formula; space group; method; reflectivity (450 nm) [%]; reflectivity (550 nm) [%]; reflectivity (633 nm) [%]; reflectivity (650 nm) [%]
CaYAg₂Ga₄; Amm2; r²SCAN; 52; 56; 59; 60
MgZr₄Ag; P4/mmm; r²SCAN; 58; 55; 59; 60
iridium(IV) sulfide (IrS₂); P-1; r2SCAN+rVV10; 44; 43; 44; 43
Ti₄RhC₂S; P-6m2; r²SCAN; 45; 52; 49; 48
Rh5AgGa4; P4/mmm; r²SCAN; 50; 49; 51; 52
L21 TbAu₂In; -; r²SCAN; 50; 75; 80; 81
Rh₄Ir₃Cu; C2/m; r²SCAN; 76; 79; 80; 80
Zr₂CrAl₃; P6₃/mmc; r²SCAN; 50; 51; 57; 58
Ca3LaIn2; Pmc21; r²SCAN; 48; 54; 58; 58
Cu₂SnTe₃; Imm2; r2SCAN+rVV10; 39; 35; 31; 31
Hf₆PtAs₂; P-62m; r²SCAN; 51; 54; 58; 59
Cu₃Pd₃Se₈; R-3m; r²SCAN; 55; 58; 56; 55